Calculated properties

formula; method; remark; formation energy per atom [eV per atom]
Cu2Sb-type manganese aluminum germanide; PBE; doubtful: it includes the strain energy of another functional's geometry; -0.2